Simulation summary

crystal & case & functional & remark & energy of solution of rutile TiO$_{2}$ with formation of monoclinic HfO$_{2}$ [eV per Ti] & doping-induced shift of the dopant-side vacuum level relative to the far-side vacuum level [eV] \\
\hline
slab model of the monoclinic Hf$_{0.5}$Zr$_{0.5}$O$_{2}$ (111) surface (P21/c, free-standing, 6 cation layers) & Hf and Zr in alternate planes, bare, doped with 1 Ti for Hf per 49 Å² cell, dopants in the second cation layer & r²SCAN on r²SCAN+rVV10 geometries & not checked against measurements & 0.162 & 0.13 \\